{"compound": "CaBi₄Nb₂O₁₁Te", "space_group": "Pmc2₁", "system": "(100) surface plane", "method": "r2SCAN meta-GGA", "remark": "may be polar", "surface energy per unit area [J/m²]": 1.13}
{"compound": "Cs₅KTi₂O₇", "space_group": "P2₁", "system": "(011) surface plane", "method": "r2SCAN meta-GGA", "surface energy per unit area [J/m²]": 0.34}
{"compound": "TiGeO₄", "space_group": "P2/c", "system": "(111̄) surface plane", "method": "r2SCAN meta-GGA", "surface energy per unit area [J/m²]": 0.99}
{"compound": "PtVB₅P₆O₂₆", "space_group": "Pnc2", "system": "(001) surface plane", "method": "r2SCAN meta-GGA", "remark": "may be polar", "surface energy per unit area [J/m²]": 2.26}